KBiCl$_4$ in C2/c by r2SCAN+rVV10 => n-type DOS effective mass 12 mₑ, effective DOS N$_c$ (T = 300 K) 1.1e+21 cm⁻³, CB1–CB2 separation 0.00 eV, valence-band hole effective mass 3.8 mₑ, hole DOS effective mass 5.8 mₑ, valence-band effective DOS at 300 K 3.5e+20 cm⁻³
KZn4As3 in R-3m by r²SCAN => n-type DOS effective mass 0.18 mₑ, effective DOS N$_c$ (T = 300 K) 1.9e+18 cm⁻³, CB1–CB2 separation 0.81 eV, valence-band hole effective mass 0.46 mₑ, hole DOS effective mass 0.97 mₑ, valence-band effective DOS at 300 K 2.4e+19 cm⁻³
ZnCoP$_2$O$_7$ in C2 by r2SCAN+U => n-type DOS effective mass 36 mₑ, effective DOS N$_c$ (T = 300 K) 5.4e+21 cm⁻³, energy distance to the next-lowest conduction band with the same spin orientation 0.53 eV, valence-band hole effective mass 11 mₑ, hole DOS effective mass 11 mₑ, valence-band effective DOS at 300 K 9.2e+20 cm⁻³
thortveitite-type In2Ge2O7 in C2/m by r²SCAN => n-type DOS effective mass 0.27 mₑ, effective DOS N$_c$ (T = 300 K) 3.5e+18 cm⁻³, CB1–CB2 separation 4.44 eV, valence-band hole effective mass 3.2 mₑ, hole DOS effective mass 5.1 mₑ, valence-band effective DOS at 300 K 2.9e+20 cm⁻³
LiMgPSe$_4$ in I$\bar{4}$ by r2SCAN+rVV10 => n-type DOS effective mass 0.82 mₑ, effective DOS N$_c$ (T = 300 K) 1.8e+19 cm⁻³, CB1–CB2 separation 1.64 eV, valence-band hole effective mass 1.2 mₑ, hole DOS effective mass 1.9 mₑ, valence-band effective DOS at 300 K 6.5e+19 cm⁻³
Ga$_2$Al$_4$O$_9$ in P$\bar{3}$c1 by r²SCAN => n-type DOS effective mass 0.38 mₑ, effective DOS N$_c$ (T = 300 K) 5.8e+18 cm⁻³, CB1–CB2 separation 0.95 eV, valence-band hole effective mass 3.0 mₑ, hole DOS effective mass 8.2 mₑ, valence-band effective DOS at 300 K 5.9e+20 cm⁻³
SrMgP$_3$O$_2$N$_5$ in P2$_1$/c by r²SCAN => n-type DOS effective mass 0.69 mₑ, effective DOS N$_c$ (T = 300 K) 1.4e+19 cm⁻³, CB1–CB2 separation 0.23 eV, valence-band hole effective mass 4.4 mₑ, hole DOS effective mass 4.1 mₑ, valence-band effective DOS at 300 K 2.1e+20 cm⁻³
LaMgMnSnO$_6$ in Pc by r2SCAN+U => n-type DOS effective mass 2.7 mₑ, effective DOS N$_c$ (T = 300 K) 1.1e+20 cm⁻³, energy distance to the next-lowest conduction band with the same spin orientation 1.68 eV, valence-band hole effective mass 4.2 mₑ, hole DOS effective mass 6.1 mₑ, valence-band effective DOS at 300 K 3.8e+20 cm⁻³
MgGa$_2$S$_4$ in R$\bar{3}$m by r2SCAN+rVV10 => n-type DOS effective mass 0.24 mₑ, effective DOS N$_c$ (T = 300 K) 2.9e+18 cm⁻³, CB1–CB2 separation 0.44 eV, valence-band hole effective mass 2.5 mₑ, hole DOS effective mass 5.8 mₑ, valence-band effective DOS at 300 K 3.5e+20 cm⁻³
Ba$_2$BiV$_3$O$_{11}$ in P2$_1$/c by r²SCAN => n-type DOS effective mass 7.7 mₑ, effective DOS N$_c$ (T = 300 K) 5.3e+20 cm⁻³, CB1–CB2 separation 0.00 eV, valence-band hole effective mass 13 mₑ, hole DOS effective mass 12 mₑ, valence-band effective DOS at 300 K 9.8e+20 cm⁻³
Sr5Nb4O15 in P-3c1 by r²SCAN => n-type DOS effective mass 1.8 mₑ, effective DOS N$_c$ (T = 300 K) 6.1e+19 cm⁻³, CB1–CB2 separation 0.00 eV, valence-band hole effective mass 6.6 mₑ, hole DOS effective mass 14 mₑ, valence-band effective DOS at 300 K 1.3e+21 cm⁻³
Sr$_3$Cu$_2$O$_4$F$_2$ in I4/mmm by r²SCAN => n-type DOS effective mass 3.1 mₑ, effective DOS N$_c$ (T = 300 K) 1.4e+20 cm⁻³, energy distance to the next-lowest conduction band with the same spin orientation 0.00 eV, valence-band hole effective mass 0.50 mₑ, hole DOS effective mass 3.2 mₑ, valence-band effective DOS at 300 K 1.5e+20 cm⁻³
BaCa$_2$P$_2$ in P$\bar{3}$m1 by r2SCAN+rVV10 => n-type DOS effective mass 1.4 mₑ, effective DOS N$_c$ (T = 300 K) 4.1e+19 cm⁻³, CB1–CB2 separation 1.40 eV, valence-band hole effective mass 2.0 mₑ, hole DOS effective mass 7.2 mₑ, valence-band effective DOS at 300 K 4.8e+20 cm⁻³
Bi$_3$AlS$_6$ in Cmc2$_1$ by r2SCAN+rVV10 => n-type DOS effective mass 0.75 mₑ, effective DOS N$_c$ (T = 300 K) 1.6e+19 cm⁻³, CB1–CB2 separation 0.00 eV, valence-band hole effective mass 1.5 mₑ, hole DOS effective mass 3.3 mₑ, valence-band effective DOS at 300 K 1.5e+20 cm⁻³
C$_{20}$H$_{14}$MnO$_{10}$ in P$\bar{1}$ by r2SCAN+rVV10 => n-type DOS effective mass 5.7 mₑ, effective DOS N$_c$ (T = 300 K) 3.4e+20 cm⁻³, energy distance to the next-lowest conduction band with the same spin orientation 0.30 eV, E$_{CBM}$(opposite spin) − E$_{CBM}$ 0.03 eV, valence-band hole effective mass 14 mₑ, hole DOS effective mass 8.1 mₑ
C$_{15}$H$_{13}$FO$_3$S in P$\bar{1}$ by r2SCAN+rVV10 => n-type DOS effective mass 6.4 mₑ, effective DOS N$_c$ (T = 300 K) 4.1e+20 cm⁻³, CB1–CB2 separation 0.14 eV, valence-band hole effective mass 40 mₑ, hole DOS effective mass 15 mₑ, valence-band effective DOS at 300 K 1.4e+21 cm⁻³
YAgF$_4$ in Cmmm by r²SCAN => n-type DOS effective mass 0.62 mₑ, effective DOS N$_c$ (T = 300 K) 1.2e+19 cm⁻³, CB1–CB2 separation 2.14 eV, valence-band hole effective mass 6.5 mₑ, hole DOS effective mass 12 mₑ, valence-band effective DOS at 300 K 1e+21 cm⁻³
HfNH in F$\bar{4}$3m by r²SCAN => n-type DOS effective mass 2.5 mₑ, effective DOS N$_c$ (T = 300 K) 9.7e+19 cm⁻³, CB1–CB2 separation 1.59 eV, valence-band hole effective mass 0.83 mₑ, hole DOS effective mass 4.3 mₑ, valence-band effective DOS at 300 K 2.2e+20 cm⁻³
SrCa$_2$MnBr$_8$ in P2/m by r2SCAN+U+rVV10 => n-type DOS effective mass 3.2 mₑ, effective DOS N$_c$ (T = 300 K) 1.5e+20 cm⁻³, energy distance to the next-lowest conduction band with the same spin orientation 0.02 eV, valence-band hole effective mass 9.0 mₑ, hole DOS effective mass 10 mₑ, valence-band effective DOS at 300 K 7.9e+20 cm⁻³
Cs$_5$AgBi$_2$ in R$\bar{3}$m by r2SCAN+rVV10 => n-type DOS effective mass 0.19 mₑ, effective DOS N$_c$ (T = 300 K) 2.1e+18 cm⁻³, CB1–CB2 separation 0.78 eV, valence-band hole effective mass 0.99 mₑ, hole DOS effective mass 2.0 mₑ, valence-band effective DOS at 300 K 7.4e+19 cm⁻³
LaTa$_3$O$_9$ in Pnma by r²SCAN => n-type DOS effective mass 5.8 mₑ, effective DOS N$_c$ (T = 300 K) 3.5e+20 cm⁻³, CB1–CB2 separation 0.00 eV, valence-band hole effective mass 2.5 mₑ, hole DOS effective mass 2.4 mₑ, valence-band effective DOS at 300 K 9.2e+19 cm⁻³
BaSm$_2$PtO$_5$ in P4/mbm by r²SCAN => n-type DOS effective mass 1.4 mₑ, effective DOS N$_c$ (T = 300 K) 4e+19 cm⁻³, CB1–CB2 separation 0.00 eV, valence-band hole effective mass 2.3 mₑ, hole DOS effective mass 3.1 mₑ, valence-band effective DOS at 300 K 1.4e+20 cm⁻³
LaAlSe$_3$ in C2/m by r2SCAN+rVV10 => n-type DOS effective mass 0.67 mₑ, effective DOS N$_c$ (T = 300 K) 1.4e+19 cm⁻³, CB1–CB2 separation 0.61 eV, valence-band hole effective mass 0.73 mₑ, hole DOS effective mass 0.73 mₑ, valence-band effective DOS at 300 K 1.6e+19 cm⁻³
ZnSnSbAs in Cc by r2SCAN+rVV10 => n-type DOS effective mass 0.023 mₑ, effective DOS N$_c$ (T = 300 K) 8.9e+16 cm⁻³, CB1–CB2 separation 0.82 eV, valence-band hole effective mass 0.18 mₑ, hole DOS effective mass 0.41 mₑ, valence-band effective DOS at 300 K 6.5e+18 cm⁻³
C10H12CoN6O6 in C2/c by r2SCAN+rVV10 => n-type DOS effective mass 8.6 mₑ, effective DOS N$_c$ (T = 300 K) 6.3e+20 cm⁻³, energy distance to the next-lowest conduction band with the same spin orientation 0.00 eV, E$_{CBM}$(opposite spin) − E$_{CBM}$ 0.05 eV, hole DOS effective mass 16 mₑ, valence-band effective DOS at 300 K 1.6e+21 cm⁻³
TlBr2 in Pnna by r2SCAN+rVV10 => n-type DOS effective mass 0.62 mₑ, effective DOS N$_c$ (T = 300 K) 1.2e+19 cm⁻³, CB1–CB2 separation 0.11 eV, valence-band hole effective mass 2.9 mₑ, hole DOS effective mass 3.8 mₑ, valence-band effective DOS at 300 K 1.9e+20 cm⁻³
Ba(BF4)(PF6) in P-62m by r²SCAN => n-type DOS effective mass 0.65 mₑ, effective DOS N$_c$ (T = 300 K) 1.3e+19 cm⁻³, CB1–CB2 separation 0.90 eV, valence-band hole effective mass 35 mₑ, hole DOS effective mass 19 mₑ, valence-band effective DOS at 300 K 2.2e+21 cm⁻³
Cs$_2$TlBi in P2$_1$/m by r2SCAN+rVV10 => n-type DOS effective mass 1.4 mₑ, effective DOS N$_c$ (T = 300 K) 4.3e+19 cm⁻³, CB1–CB2 separation 0.11 eV, valence-band hole effective mass 1.2 mₑ, hole DOS effective mass 2.3 mₑ, valence-band effective DOS at 300 K 8.6e+19 cm⁻³
HfZr$_2$Au$_4$Sn$_4$ in I$\bar{4}$2m by r²SCAN => n-type DOS effective mass 1.3 mₑ, effective DOS N$_c$ (T = 300 K) 3.9e+19 cm⁻³, CB1–CB2 separation 0.00 eV, valence-band hole effective mass 0.53 mₑ, hole DOS effective mass 1.5 mₑ, valence-band effective DOS at 300 K 4.8e+19 cm⁻³
CsK2BP2 in C2/c by r2SCAN+rVV10 => n-type DOS effective mass 0.56 mₑ, effective DOS N$_c$ (T = 300 K) 1.1e+19 cm⁻³, CB1–CB2 separation 0.75 eV, valence-band hole effective mass 1.4 mₑ, hole DOS effective mass 1.8 mₑ, valence-band effective DOS at 300 K 5.9e+19 cm⁻³
K3Gd(BH4)6 in P21/c by r²SCAN => n-type DOS effective mass 39 mₑ, effective DOS N$_c$ (T = 300 K) 6.1e+21 cm⁻³, energy distance to the next-lowest conduction band with the same spin orientation 0.00 eV, E$_{CBM}$(opposite spin) − E$_{CBM}$ 1.05 eV, valence-band hole effective mass 4.6 mₑ, hole DOS effective mass 2.9 mₑ
InSnF$_7$ in P2$_1$/c by r²SCAN => n-type DOS effective mass 0.43 mₑ, effective DOS N$_c$ (T = 300 K) 7e+18 cm⁻³, CB1–CB2 separation 1.82 eV, hole DOS effective mass 33 mₑ, valence-band effective DOS at 300 K 4.7e+21 cm⁻³, energy separation ΔE to the next valence band 0.00 eV